Crystal	Space group	Theory	ΔHf [eV/atom]
orthorhombic Mo4W3Ta	Pmmm	r²SCAN	-0.08
hexagonal Cu3La7	P6_3mc	r²SCAN	-0.09
LiCaUBr6	P-31c	r2SCAN+U	-1.93
Rh2PtZn8	Immm	r²SCAN	-0.36
monoclinic GaTl2K3Br6	C2/m	r2SCAN+rVV10	-1.36
tetragonal Sn3Sb	P4/mmm	r2SCAN+rVV10	0.05
triclinic (C4H8N10)Cl2·2H2O	P-1	r2SCAN+rVV10	-0.27
ZrTiNb4	P2/m	r²SCAN	0.07